{"formula": "triclinic InPS₂Se₂", "sg": "P1, no. 1", "xc": "B1WC", "calculated Eg (direct) [eV]": 3.143}
{"formula": "hexagonal SrZnOTe", "sg": "P6₃mc, no. 186", "case": "(101̄0) biaxial strain, ε = +0.75%", "xc": "DFT-HSE06", "calculated Eg (direct) [eV]": 2.797}
{"formula": "monoclinic RbNaZnS₂", "sg": "C2/c, no. 15", "xc": "DFT-HSE06", "calculated Eg (direct) [eV]": 3.445}
{"formula": "tetragonal Be₂SSe", "sg": "I4̄2d, no. 122", "xc": "DFT-r2SCAN", "calculated Eg (direct) [eV]": 3.279}
{"formula": "tetragonal Cs₂SeI₄", "sg": "I4/mmm, no. 139", "case": "(001) biaxial strain, ε = +3%", "xc": "DD-RSH-CAM", "calculated Eg (direct) [eV]": 3.781}
{"formula": "orthorhombic MgSi₂O₅", "sg": "Cmcm, no. 63", "case": "using the MgTi₂O₅ cell parameters", "xc": "DFT-r2SCAN", "calculated Eg (direct) [eV]": 3.764}
{"formula": "rhombohedral KLi₂As", "sg": "R3m, no. 160", "xc": "DFT-HSE06", "calculated Eg (direct) [eV]": 0.917}
{"formula": "Cd2Zn2S3Te", "sg": "R3m", "case": "-1% biaxial strain in the (0001) plane", "xc": "r²SCAN+D4", "remark": "doubtful: the gap is so narrow that the bands may be crossed or inverted", "calculated Eg (direct) [eV]": 0.017}
{"formula": "monoclinic Na₂NiZnO₄", "sg": "P2/m, no. 10", "case": "+2.4% [100] uniaxial strain", "xc": "HISS", "remark": "doubtful", "calculated Eg (direct) [eV]": 1.965}
{"formula": "cubic Cs₂RbAsF₆", "sg": "Fm3̄m, no. 225", "xc": "DFT-PBEsol", "calculated Eg (direct) [eV]": 4.493}
{"formula": "RbBH4", "sg": "F-43m", "case": "on the lattice of CsBH4", "xc": "DFT-HSE06", "calculated Eg (direct) [eV]": 6.958}
{"formula": "rhombohedral Tl₃SbS₃", "sg": "R3m, no. 160", "xc": "DFT-HSE06", "calculated Eg (direct) [eV]": 2.107}